Within HSEsol, the (Ta_Hf + Sc_Hf) complex in monoclinic hafnium oxide in P21/c, #14 (most stable configuration of each charge state) (remark: the supercell may bias an open shell's anisotropy; not checked against measurements) is found to have a slope of the formation energy with tensile biaxial strain in the (001) plane (charge -1, Fermi level at the valence band top) of 21 meV/% and a slope of the formation energy with tensile strain under uniaxial stress along [100] (charge -1, Fermi level at the valence band top) of -49 meV/%.
The (H_i + Sn_Si) complex in alpha-quartz silica (most stable configuration of each charge state) was studied in DD-r²SCAN (remark: the supercell may bias an open shell's anisotropy; not checked against measurements), where its slope of the formation energy with tensile biaxial strain in the (001) plane (charge 0) equals -147 meV/%, its slope of the formation energy with tensile strain under uniaxial stress along [100] (charge 0, minimum over orientations) equals -85 meV/% and its slope of the formation energy with tensile strain under uniaxial stress along [100] (charge 0, maximum over orientations) equals -30 meV/%.
Mg on Al's site next to Si on Al's site in θ-Al2O3 in C2/m (in its lowest form at each charge) was studied in HSEsol (remark: the supercell may bias an open shell's anisotropy; not checked against measurements), where its slope of the formation energy with tensile biaxial strain in the (001) plane (charge +1, Fermi level at the valence band top) equals -99 meV/% and its slope of the formation energy with tensile strain under uniaxial stress along [100] (charge +1, Fermi level at the valence band top) equals -32 meV/%.